Simulation summary

## B2 NiMn
PBEsol+DMFT results
max. long-lived d moment (PM state): 3.641 μB
largest instantaneous d-shell magnetic moment: 3.772 μB

## LaRh2P2 (space group I4/mmm)
PBEsol results
remark: without LO-TO splitting
highest-frequency Γ mode without LO–TO splitting: 391 1/cm

## Ag2In (space group P-62m), Cd substituting for In (site 1 of 2), 11.1% Cd
HSE06 results
remark: doubtful: the k-mesh, or the interpolation on it, may be too coarse
average DOS within approximately ±0.4 eV of the Fermi level: 0.223 states/eV per atom

## Ta4Ru (space group I4/m)
PET-MAD-S 1.6 (machine-learned potential) results
second-order elastic constant C44: 88.00 GPa
Hill-averaged Poisson ratio: 0.288
vL (polycrystal): 4.172 km s⁻¹
transverse wave speed cT in a polycrystalline solid: 2.275 km s⁻¹
Debye temperature from elastic wave velocities: 293.7 K

## W4S4Te3Se (space group Cm)
PET-MAD-S 1.6+D3(BJ) (machine-learned potential) results
G_VRH: 33.02 GPa
VRH-averaged elastic modulus E: 82.53 GPa
maximum phonon frequency at Γ (simulation cell): 412.0 1/cm
formation energy referenced to the P-6m2 phases of WSSe and WSTe: 2.409 meV atom⁻¹
Hill-averaged Poisson ratio: 0.250

## pyrochlore lanthanum stannate, cadmium replacing tin (Cd_Sn), site fraction 1/8
PBEsol results
substitutional energy: 5.3 eV

## EuGe2-type barium silicide, neutral barium-site vacancy (V_Ba), 27-atom cell, Ba-rich growth conditions
PBEsol results
formation enthalpy: 2.8 eV

## SrMg2I6, 2D sheet
HSE06 results
theoretical width of the largest electronic gap close to EF: 4.617 eV
theoretical E_gap (HOMO-LUMO): 4.617 eV

## Sc4HfN5 (space group Immm)
GAM results
average DOS within approximately ±0.2 eV of the Fermi level: 0.143 states/eV per atom

## Y5Ir4In (space group P4/mmm)
PBEsol results
average DOS within approximately ±0.4 eV of the Fermi level: 0.499 states/eV per atom

## La8Zn(110) surface (space group I4/mmm), t_film = 15.1 Å
r2SCAN results
theoretical Eg: 0.0 eV

## MgScPt(001) surface (space group Pnma), t_film = 4.1 Å
v2-sregTM results
E_vac − EF: 3.0 eV

## PbSnO3 (lead metastannate) (space group R-3), bismuth replacing tin (Bi_Sn), site fraction 1/8
RS-DDH results
theoretical E_gap (HOMO-LUMO): 1.842 eV
net spin magnetization integrated over the cell: 1 μB
largest on-site spin moment: 0.169 μB

## La3Co2In4 (space group P3), neutral lanthanum-site vacancy (V_La), vs. pure elements, 27 atoms/cell
PBEsol results
formation enthalpy: 2.9 eV

## Sc2TeSe (space group P-6m2), neutral Te vacancy, 36-atom cell
r2SCAN results
mean outward NN displacement Δr around the defect: -0.138 Å
maximum host-atom displacement: 0.177 Å

## hexagonal chromium disilicide, cadmium replacing silicon (Cd_Si), site fraction 1/18
r2SCAN+rVV10 results
substitutional energy: 3.1 eV

## KCrS2O8 (space group P-3)
r2SCAN results
largest on-site spin moment: 2.569 μB

## zircon gadolinium orthovanadate, barium replacing gadolinium (Ba_Gd), site fraction 1/6
PBEsol results
lattice parameter along the a axis: 7.276 Å
cell length c: 6.371 Å
mean dopant-site bond length (CN = 8): 2.561 Å
ΔV_atom/V_atom: 3.760 %

## FeCo3Ga2 (space group P4/mmm), (110) surface, 6.0 Å film
HSE12s results
theoretical Eg: 0.0 eV

## GeTiSe3 (space group R-3), sheet, 1 layer
r2SCAN+rVV10 results
average nearest-neighbor distance: 2.424 Å
vertical height h between the lowest and highest atoms: 3.345 Å
lattice parameter along the a axis: 6.356 Å

## ordered MoS0.5SeTe0.5 (space group P3m1), chlorine replacing selenium (Cl_Se) (site 1 of 2), Cl doping level: 12.5%
r2SCAN+rVV10 results
lattice parameter along the a axis: 3.338 Å
cell length c: 13.10 Å
mean dopant-site bond length (CN = 3): 2.538 Å
ΔV_atom/V_atom: 0.006 %

## FeNiSe4 (space group C2/m), sheet, 1 layer
rVV10 results
average DOS within approximately ±0.2 eV of the Fermi level: 0.474 states/eV per atom
spin polarization near the Fermi level: -48.33 %
largest on-site spin moment: 1.605 μB

## TeSe2 (space group C2), neutral lithium interstitial (Li_i), 24-atom cell, Te-rich growth conditions
r2SCAN+rVV10 results
remark: doubtful: it includes the strain energy of another functional's geometry
formation enthalpy: -0.8 eV

## TiHf2NbO8 (space group Cmm2), neutral niobium on the hafnium site (Nb_Hf) (site 1 of 2), supercell of 24 atoms
r2SCAN results
mean outward NN displacement Δr around the defect: 0.008 Å
maximum host-atom displacement: 0.152 Å